Formula & Symmetry & System & Functional & Quadrupole coupling eQVzz/h of ⁶⁷Zn [MHz] & Field-gradient asymmetry η & Net spin on the atom (in its Voronoi cell) [electrons] & Net p spin on the atom (in its PAW sphere) [electrons] & Net d spin on the atom (in its PAW sphere) [electrons] \\
\hline
wurtzite ZnO & P63mc & Cu on Zn's site next to a vacancy of O, charge +2, spin 1/2, about Cs symmetry, nucleus: Zn with 4 O at 1.94 to 2.02 Å, 2.89 Å from the atom with the most spin, mean of 2 alike & HSE06 hybrid DFT & 9.46 & 0.75 & 0.000 & -0.001 & 0.001 \\